Calculations on double perovskite Gd2ZnTiO6 with r2SCAN meta-GGA yield an electron effective mass along [010] of 1.5 m0, an electron effective mass m_e* at 4° from c of 3.5 m0 and an effective mass of conduction electrons along a direction inclined 4° to the reciprocal lattice vector a* of 11 m0.
With r2SCAN meta-GGA, we obtain for Y2Zn3Ga4Al (space group P-4m2, no. 115) a formation enthalpy of -0.5 eV per atom.
Calculations on Sc5As2S (space group Pnma, no. 62) with r2SCAN meta-GGA yield a N(E_F) of 0.62 per eV per atom.
With r2SCAN meta-GGA, we obtain for Ba3Y2UO9 (space group P-3m1, no. 164) a ΔE_hull of 3 meV per atom, a cohesive energy of 6.51 eV per atom, a theoretical density of 6.46 g/cc and a formation energy per atom including spin-orbit coupling of -3.501 eV per atom.
With r2SCAN meta-GGA, we obtain for BaAg2Zn5 (space group Immm, no. 71) a small-sphere absorption in water over the 400–700 nm range of 16 μm²/μm³ and a small-sphere absorption in water over the 700–1350 nm range of 3.1 μm²/μm³.
With r2SCAN+rVV10, we obtain for TiTaBi (space group P4/nmm, no. 129) (remark: metallic, and in good metals electrons carry most of the heat) a bulk-to-shear modulus ratio of 2.39, a v_l of 2.96 km/s, a transverse acoustic velocity of 1.53 km/s, a mean sound speed of 1.72 km/s, a Debye temperature (Θ_D) of 182 K and a κ_L,min of 0.43 W m⁻¹ K⁻¹.
Calculations on LaNiIn (space group C2/m, no. 12) with r2SCAN meta-GGA yield an average interband ε₂ between 800 and 2500 nm of 31.
With r2SCAN meta-GGA, we obtain for CaSc3Pd8 (space group R3m, no. 160) an unscreened Drude plasma frequency ħω_p of 3.33 eV, an energy of the lowest plasmon mode of 8.58 eV, a negative of the ratio of the real to the imaginary part of the permittivity at 633 nm of 0.17, a percentage of solar radiation absorbed by an opaque slab of 37 %, a visible light transmission (VLT) through a 10 nm film of 22 % and a hyperbolic window width of 0.00 eV.